Calculated properties

1. V(111)/w-AlN(0001)/V(111) capacitor in short circuit, t$_{FE}$ = 8 cation layers, V (bcc) strained to the FE, abrupt interfaces, single domain: r2SCAN+rVV10 (remark: not checked against measurements) mean bulk cation–anion polar displacement along the out-of-plane direction 0.59 angstrom
2. WZ Ga$_{0.67}$Sc$_{0.33}$N(0001) between Ti-terminated TiB$_2$(0001) plates with no voltage across them, 8 cation layers, ordered alloy with the minority cation in zigzag chains, AlB$_2$-structure TiB$_2$ electrodes strained to the film's in-plane lattice, single domain: r2SCAN+rVV10 (remark: not checked against measurements) mean bulk cation–anion polar displacement along the out-of-plane direction 0.58 angstrom